{"compound": "zinc-blende GaAs", "system": "Ga-site Sn complexed with an As antisite on the Ga site (SnGa–AsGa), charge 0, spin 1/2, about Cs symmetry, nucleus: As with 3 Ga at 2.44 to 2.45 Å and 1 As at 2.51 Å, 2.51 Å from the atom with the most spin", "method": "PBEsol on HSE06 geometries", "eQV_zz/h at the ⁷⁵As nucleus [MHz]": 56.0, "net unpaired spin inside the atomic Voronoi polyhedron [electrons]": 0.074}